Calculated properties

PBEsol+D3(BJ) predicts that Ca2SSe (P4/mmm) has a theoretical band gap of 2.39 eV.
r²SCAN+SOC predicts that Cu$_6$Tl$_2$SeS$_3$ (Cm) has a theoretical band gap of 0.35 eV.
MS2 gives TaIr (P4/mmm) a theoretical band gap of 0.00 eV.
TM predicts that Zr$_4$BN$_3$ (Pm-3m) has a theoretical band gap of 0.00 eV.
PBEsol gives CsRbCdZn2O4 (Cm) a theoretical band gap of 1.28 eV.
HSE06 gives ordered Al$_{0.5}$Ga$_{1.5}$Se$_3$ (P1) a theoretical band gap of 2.10 eV.
DD-r²SCANH+SOC gives Na2HfBrI5 (I4mm) a theoretical band gap of 4.05 eV.
HSEsol gives SnPtLa (P-6m2) a theoretical band gap of 0.00 eV.